Simulation summary

crystal	space group	theory	E_f [eV/atom]
Sr5B2C4	P4/m	r2SCAN+rVV10	-0.02
TaHf2MnN5	Cmc21	r²SCAN	-1.39
NiAlTaO6	P-31c	r2SCAN+U	-2.39
K4Cr4Te7Se	R3m	r2SCAN+rVV10	-0.84
SrSi9	R-3m	r²SCAN	-0.11
Au3V2P3	P21/m	r2SCAN+rVV10	-0.40
NiPdF4	P21/c	r2SCAN+U	-1.84
TaPmBr8	P-1	r2SCAN+rVV10	-1.48